Simulation summary

| formula | space group | system | method | remark | result |
|---|---|---|---|---|---|
| Ba3NF3 | P2_1/m, no. 11 | (010) surface, 4.0-Å-thick slab | LDA | - | ionization potential (IP) 1.89 eV |
| CuAsO4 | C2/c, no. 15 | N-on-O substitution (site 2 of 2), with 3.12% nitrogen | TASK | - | net spin magnetic moment per cell 0.999 Bohr magnetons; maximum atom-resolved spin moment 0.793 Bohr magnetons |
| molybdenum diarsenide | C2/m, no. 12 | (010) surface, 9.8-Å-thick slab | HSE06 | doubtful: it includes the strain energy of another functional's geometry | surface energy 1.60 J/m² |
| americium oxychloride | P4/nmm, no. 129 | (101) surface, 13.6-Å-thick slab | r2SCAN | doubtful | WF 4.27 eV |
| NbTiSc2Ge2 | P-4m2, no. 115 | - | HSE06 | - | density of states N(E) averaged over approximately EF ± 0.2 eV 0.519 states/eV per atom |
| In2Rh3Mg | P-3m1, no. 164 | Zn-on-In substitution, sublattice concentration 1/12 | PBEsol | - | density of states N(E) averaged over approximately EF ± 0.4 eV 0.311 states/eV per atom |
| Al4RhRu3 | P4/mmm, no. 123 | Zn-on-Al substitution (next to 4 Rh and 4 Ru), sublattice concentration 1/16 | HISS | - | density of states N(E) averaged over approximately EF ± 0.4 eV 0.432 states/eV per atom |
| Au3Cu4 | Fmmm | - | HSE06 | - | calculated band gap 0.00 eV |